Calculated properties

Formula  Space group  Case  Functional  Remark  Result
the gas-phase dissociative ionization e⁻ + ZnEt(OtBu) → Zn(OtBu)⁺ + C2H5 + 2 e⁻  -  -  r2SCAN-D4//ωB97X-D3(BJ)  not checked against measurements  thermochemical threshold energy at 0 K 10.75 eV
HI on Al/Ni-terminated NiAl(110) with 4.3 preadsorbed I atoms/nm²  -  0.94 nm² cell  rev-vdW-DF2  -  net Bader charge on the adsorbate -0.03 e; work function change on adsorption 0.07 eV; highest harmonic wavenumber of the adsorbate 2065 cm-1
clean Si(100)-p(2×2) with buckled dimers  -  C atom (in C9H24HfN3; bonded to 2 H, N and C; one of 3 alike) of the adsorbed product of the step Hf(NEtMe)4 → Hf(NEtMe)3* + NEtMe*, coverage 0.85 per nm²  HSE06 ΔSCF on r2SCAN+rVV10 geometries  not checked against measurements; the product may have lower forms  core-level C 1s binding-energy shift (relative to C bonded to 2 H, N and C in gaseous Hf(NEtMe)4) 0.14 eV
gaseous HfO(OH)⁺  -  singlet, cation of: hydroxooxohafnium  ωB97X-D3(BJ)  -  Hirshfeld charge on the Hf atom 1.49 e; Hirshfeld charge on the lone O on the central Hf -0.40 e; Hirshfeld charge on the hydroxo ligand -0.09 e
removal of one iodine atom from an isolated WI5 molecule to leave WI4  -  -  B2GP-PLYP-D3(BJ)//ωB97X-D3(BJ)  not checked against measurements  bond dissociation energy at 0 K 1.61 eV
bare Ge(100), with buckled dimers (p(2×2))  -  reaction SiH3Cl → SiH3* + Cl*, 1.28 nm² cell, gas at 10 Pa  transition-state theory on r2SCAN+rVV10  this method missed its lab check on sticking probabilities; a lower path may exist  Arrhenius activation energy of the reaction from the adsorbed state (250 °C) 0.25 eV; log10 of the prefactor of the reaction from the adsorbed state in s⁻¹ (250 °C) 11.4; log10 of the rate constant of the reaction from the adsorbed state in s⁻¹ (250 °C) 9.0; log10 of the reverse rate constant in s⁻¹ (250 °C) 0.2; log10 of the forward rate per site in s⁻¹, ignoring the reverse reaction (250 °C) 1.6
polar tetragonal (P4mm) BaTiO3(001) slab between the (001) faces of two short-circuited gold electrodes  -  16 cation planes thick, ending in TiO2 below and BaO above, fcc Au strained to fit the film, abrupt single-domain model, polarized toward the top interface, reached by spontaneous reversal from the opposite polarity  r2SCAN+rVV10  not checked against measurements; a band edge is near the Fermi level in r2SCAN+rVV10, so carriers may spill into the film  out-of-plane zero-field polarization of the structure in the film's middle 35.2 μC/cm²
m-phase ZrO2 (P21/c) containing calcium at 3.12% and molybdenum at 3.12% of all cations  -  stress-free, one quasi-random Zr30CaMoO64 cell  HSE06  not checked against measurements  calculated band gap (counting any defect levels) 3.19 eV
zircon-type hafnium silicate  -  nitrogen-phosphorus pair (N_O–P_Si), charge -2, Cs symmetry, local vibrational mode: the highest of 3, mainly a stretch of P-N  r2SCAN  its lab check passed, but had no case like this; may lie within the host's longitudinal optical band  isotope shift of the harmonic wavenumber (¹⁵N in place of ¹⁴N at the defect's N) -21.7 cm-1
polar o-HfO2 co-doped on the cation sublattice with Al (6.25%) and Ta (6.25%)  -  (001) film at 0% biaxial strain, one quasi-random Hf28Al2Ta2O64 cell, single domain, axis 1 the long one and 3 along the polarization as counted from fluorite  PBEsol  not checked against measurements  piezoelectric constant e33 -1.46 C/m²; piezoelectric constant e31 -2.21 C/m²; piezoelectric constant e32 -1.59 C/m²; piezoelectric constant e15 -0.39 C/m²; piezoelectric constant e24 0.70 C/m²
4H-SiC  P63mc  vacancy of Si, on the quasi-cubic site of Si, net spin 3 μB at charge -1 and 2 μB at charge -2, in a metastable form at charge -1  r2SCAN  -  mass-weighted displacement ΔQ between the charge states (-1/-2) 0.64 amu^½ Å; largest displacement of an atom between the charge states (-1/-2) 0.05 Å
Pt monomer at a close-packed step on Cu(100)  -  -  transition-state theory on RPBE with r2SCAN+rVV10's prefactor  the same calculation in r2SCAN+rVV10 missed its lab check on barriers  rate per path of hopping along the step's foot (25 °C) 100000 s⁻¹; rate per path of hopping along the step's foot (100 °C) 3.1e+06 s⁻¹; rate per path of hopping along the step's foot (250 °C) 1.6e+08 s⁻¹; rate per path of hopping along the step's foot (400 °C) 1.4e+09 s⁻¹
BN  F-43m  C on N's site, charge 0, spin 1/2, about C3v symmetry, nucleus: B with 3 N at 1.53 to 1.54 Å and 1 C at 1.74 Å, 1.74 Å from the atom with the most spin  HSE06  in a test radical the isotropic part was over 25% off the all-electron value  principal ¹¹B hyperfine value (smallest in size) 12.5 MHz; principal ¹¹B hyperfine value (middle in size) 12.5 MHz; principal ¹¹B hyperfine value (largest in size) 65.7 MHz; core-polarization part of the isotropic ¹¹B hyperfine coupling -18.5 MHz
an isolated pair of neutral Cu and Br atoms  -  lowest electronic state found, spin-unrestricted  scalar-relativistic r2SCAN  -  net number of unpaired spins (1.2 Å apart) 0.00; net number of unpaired spins (1.3 Å apart) 0.00; net number of unpaired spins (1.4 Å apart) 0.00; net number of unpaired spins (1.5 Å apart) 0.00; net number of unpaired spins (1.6 Å apart) 0.00; net number of unpaired spins (1.8 Å apart) 0.00
bare Ru(0001)  -  reaction Ru(acac)2(CO)2 → Ru(acac)2(CO)* + CO* (Ru(acac)2(CO)2 = bis(acetylacetonato)dicarbonylruthenium) at a full inhibitor layer of (dimethylamino)trimethylsilane (bound by SiMe3(NMe2) → SiC5H14N* + ½ H2; 1.9 per nm²), less one molecule per cell,, 1.57 nm² cell  optB88-vdW//r2SCAN+rVV10  not checked against measurements; the inhibitors move aside, over an unknown barrier  reaction energy (from the separated reactants to the adsorbed products) -3.06 eV
pristine m-HfO2(-111) surface  -  band of the skeletal bend at N bonded to two C and two Hf (mixed with the antisymmetric Hf-N stretch of N bonded to two C and two Hf; skeletal bend at Hf bonded to N and six O; the lower in wavenumber of 2 such; one mode per cell) at the reacting site after the step SiMe3(NMe2) → SiMe3* + NMe2*, 1.3 nm² cell  rev-vdW-DF2  such values missed their lab check in r2SCAN+rVV10; the product may have lower forms; less sure, as it couples to atoms that were held  harmonic wavenumber 364 cm-1
LaCl3(10-10) surface  -  reaction La* + 3 Cl* + CH4(g) → La vacancy + LaCl2(CH3)(g) + HCl(g) at a top La atom (originally bonded to 8 Cl), 1.96 nm² cell  ωB97M-V//r2SCAN+rVV10  r2SCAN+rVV10 missed its lab check on which materials etch  overall reaction energy per atom removed 8.17 eV
substitutional Ru on Al sites at the (112)[1-10] symmetric tilt grain boundary of θ-phase CuAl2  -  one solute atom per 0.83 nm²  r2SCAN  not checked against measurements; a lower, rearranged form isn't counted; the fracture surfaces are metastable  Rice-Wang change in the work of separation per solute atom (negative if embrittling) (solute left where the cleavage finds it) 1.23 eV; change in the work of separation per area (solute left where the cleavage finds it) 0.24 J/m²; free-surface segregation energy from a substitutional site in bulk CuAl2 (negative if bound) (solute left where the cleavage finds it) 0.17 eV
wurtzite ZnO  P63mc  Cu on Zn's site, charge +1, spin 1, about C1 symmetry, nucleus: O with 1 Cu at 1.89 Å and 3 Zn at 2.03 to 2.04 Å, 1.89 Å from the atom with the most spin, mean of 2 alike  HSE06  -  isotropic ¹⁷O hyperfine coupling a -24.1 MHz; axial ¹⁷O hyperfine coupling b (A∥ = a + 2b) -20.0 MHz; quadrupole coupling eQVzz/h of ¹⁷O -5.16 MHz; field-gradient asymmetry η 0.11; net spin on the atom (in its Voronoi cell) 0.264 electrons; net s spin on the atom (in its PAW sphere) 0.007 electrons
SiMe2Cl2 adsorbed on hydroxylated monoclinic ZrO2(-111), with 4.5 bridging OH per nm²  -  coverage 0.75 per nm², intact  r2SCAN+rVV10  not checked against measurements; partly dissociated, with a bond stretched by over 18%; at best metastable, as a reacted form is lower in r2SCAN+rVV10; a bond of the surface opens  adsorption energy (negative if bound) -0.94 eV
removal of one chlorine atom from an isolated HfF2Cl2 molecule to leave HfF2Cl  -  -  B2GP-PLYP-D3(BJ)//ωB97X-D3(BJ)  not checked against measurements  bond dissociation energy at 0 K 5.28 eV
Si3Ge (P-4m2 phase) in which phosphorus substitutes for 2.08% of the silicon (7.5×10²⁰ P atoms per cubic centimeter)  -  ordered alloy, periodic array of neutral dopants, site beside 4 Si, at the undoped r2SCAN lattice, site symmetry -42m, no spin-orbit coupling  TASK on r2SCAN geometries  the same calculation in HSE06 missed its lab check; another form is close in energy, and other methods may prefer it; the sampled k-points may miss some valleys  Fermi level above the valence band edge 1.193 eV; optical effective mass of the electrons 0.444 m_e; unscreened plasma energy 1.53 eV
tantalum disilicide  P6222, no. 180  zinc interstitial (Zn_i)  optB86b-vdW on r2SCAN geometries  not checked against measurements  solution energy (against bulk Zn) 3.86 eV
antiparallel bilayer of PtSe2 on HfSe2 with its upper layer shifted 7/12 of the cell's long diagonal from AbC CbA stacking  -  sites lettered from the bottom, anions in capitals, strained to a common lattice, AbC AcB is at 1/3  r2SCAN+rVV10  not checked against measurements  energy relative to AbC AcB stacking 21.99 meV per unit cell; interlayer spacing between the facing atomic planes 3.223 Å; electrostatic potential step (vacuum above minus below) -114.0 mV